{"formula": "HfSi3C4", "sg": "P3m1", "xc": "r²SCAN+SOC", "calculated band gap [eV]": 1.17}
{"formula": "ordered Sn0.5Si0.5O2", "sg": "Cc", "case": "under uniaxial strain of -1% in the [100] direction", "xc": "DFT (PBE)", "electron effective mass [m_e]": 0.75}
{"formula": "SrPbTi2O6", "sg": "Fm-3m", "xc": "DFT (PBEsol)", "shear modulus (Hill average) [GPa]": 107.1, "Young's modulus (Hill average) [GPa]": 270.2, "elastic constant C11 [GPa]": 333.6, "elastic constant C12 [GPa]": 116.1, "elastic constant C44 [GPa]": 106.1}
{"formula": "ScAl3O6", "sg": "R3", "case": "under uniaxial strain of +3.6% in the [0001] direction", "xc": "DFT (PBEsol)", "remark": "without LO-TO splitting", "highest zone-center phonon [cm-1]": 687}
{"formula": "NaLiSe2", "sg": "P63/mmc", "case": "on the lattice of NaLiS2", "xc": "optB86b-vdW", "electron effective mass [m_e]": 0.41}
{"formula": "ordered Hf0.125Ti0.875Si", "sg": "Pmmm", "xc": "DFT (PBEsol)", "longest distance from Si to its first shell of neighbours [Å]": 2.924}
{"formula": "Mn2ZrTiO6", "sg": "R3", "xc": "DFT (PBEsol)", "remark": "not the ground state; doubtful", "formation energy [eV/atom]": -2.42}
{"formula": "33R-silicon carbide", "xc": "GFN1-xTB (tight binding)", "calculated smallest direct gap [eV]": 3.038, "lab value": "SiC (cubic, F-43m): smallest direct gap = 6.0 eV (300 K)"}